Computed values

Compound; System; Method; Remark; Mean Bader charge of Tm [e]; Mean Bader charge of Zr [e]; Mean Bader charge of O [e]
polar orthorhombic (Pca21) ZrO2 with Tm on 18.8% of the cation sites and compensating vacancies on 4.69% of the O sites; stress-free, one quasi-random Zr26Tm6O61 cell; r²SCAN+rVV10; the polar phase is strongly distorted; 2.21; 2.68; -1.36